DFT results

- Heusler Ni2TiGa in Fm-3m: r2SCAN ρ_calc 7.87 g/cm^3, ΔE vs. competing phases -40 meV per atom, E_coh 4.75 eV per atom, DOS(EF) 0.84 per eV per atom
- CdGa₂SnAs₄ in I4̄2m, tetragonal: PBEsol bulk modulus B0 61 GPa
- HfMnGe (0001) surface in P6̄2m, hexagonal: r2SCAN surface energy per unit area 2.12 J/m²
- Ga₄TiO₈ in C2/m, monoclinic: r2SCAN ρ_calc 5.21 g/cm^3, ΔE vs. competing phases 5 meV per atom, E_coh 5.35 eV per atom